Simulation summary

Formula & Space group & System & Method & Remark & Result \\
\hline
YScIn2N4 & P4/mmm & +3.6% biaxial strain in the (001) plane, other dimensions held & DFT-HSE06 & - & calculated minimum vertical band gap 0.646 eV; strain energy 40.21 meV/atom; average in-plane stress (tensile positive) 12.82 GPa \\
PbHgAg$_2$S$_2$Se$_2$ & Fmm2 & - & DFT-PBEsol & metallic, and in good metals electrons carry most of the heat; the lattice part leaves out scattering by electrons, so may be too high & wavenumber of the lowest-lying optical phonon at the Brillouin zone centre (negative if imaginary) 25.37 1/cm; mean phonon thermal conductivity κ$_{ph}$ at a temperature of 300 K 0.830 W m-1 K-1; mean κ$_{lat}$ of the monoisotopic crystal at T = 300 K 0.832 W m-1 K-1 \\
Al$_2$Ti$_6$P & P$\bar{6}$2m & - & DFT-PBEsol & - & average DOS within approximately ±0.2 eV of the Fermi level 0.837 states/eV per atom; G$_H$ 65.95 GPa; Young's modulus (Voigt–Reuss–Hill average) 169.7 GPa; C11 226.0 GPa; C12 73.00 GPa; C13 111.2 GPa \\
Zr$_2$HfSr$_2$O$_8$ & C2/m & - & rVV10 & doubtful: it includes the strain energy of another functional's geometry & E$_{form}$ -3.54 eV atom⁻¹ \\